1. silicon dangling bond back-bonded to three silicon atoms near the interface of HfSiO4 with Si(001), 0.5 Å into the Si from interface 2, the lower (001) face of Si against HfSiO4, total charge 0, reaction: Si• + H2O → Si-OH + H: HSE06 + transition-state theory with a kT/h prefactor (remark: one path at one site in one model; the released atom ends up bonded, not free; an end point may not be fully relaxed; more than one step, with one saddle converged; not checked against measurements) log10 of the zero-point-corrected reverse rate per second (at 125 °C) 0.7, log10 of the zero-point-corrected reverse rate per second (at 400 °C) 5.9